{"compound": "Q³ α-cristobalite SiO2(101) surface (4.9 SiOH nm⁻²)", "system": "band of the Si-O stretch of OH bonded to Al and Si (one mode per cell) at the reacting site before the step Al-O-H* + Hf(NMe2)4 → Al-O-Hf(NMe2)3* + HNMe2 (earlier: AlMe3 monomer binds at O-H and loses Me as CH4, then H2O replaces the grafted group's Me with OH, releasing CH4 (twice)), 1.6 nm² cell", "method": "rev-vdW-DF2", "remark": "such values missed their lab check in r2SCAN+rVV10; less sure, as it couples to atoms that were held", "harmonic wavenumber [cm-1]": 793}
{"compound": "otherwise H-saturated Si(111) surface", "system": "band of the Si-H stretch of SiH bonded to three Si (2 modes per cell) beside the reacting site before the step SiH2Cl2(g) → SiHCl2* + H* (at two neighbouring top atoms (bare Si and bare Si)), 1.2 nm² cell", "method": "r²SCAN+rVV10", "harmonic wavenumber (intensity-weighted mean) [cm-1]": 2148, "anharmonic wavenumber (Morse estimate) [cm-1]": 2069, "harmonic wavenumber with D in place of H [cm-1]": 1545}
{"compound": "OH-covered monoclinic HfO2(-111) (2.3 terminal OH nm⁻², 2.3 bridging OH nm⁻²)", "system": "band of the Al-O stretch of O bonded to Al and two Hf (mixed with the skeletal bend at Hf bonded to C and six O; one mode per cell) at the reacting site after the step O-H* + AlMe3 → O-AlMe2* + CH4, 1.3 nm² cell", "method": "r²SCAN+rVV10", "remark": "such values missed their lab check in r2SCAN+rVV10; the product may have lower forms", "harmonic wavenumber [cm-1]": 803, "harmonic wavenumber with D in place of H [cm-1]": 807}
{"compound": "β-Si3N4(0001) with 6.0 NH2 and 6.0 NH per nm²", "system": "band of the scissor of NH2 bonded to Si (3 modes per cell) at the reacting site before the step N-H* + Si(nPr)(OMe)3 → N-Si(nPr)(OMe)2* + MeOH, 1.5 nm² cell", "method": "PBEsol", "remark": "such values missed their lab check in r2SCAN+rVV10", "harmonic wavenumber (intensity-weighted mean) [cm-1]": 1442}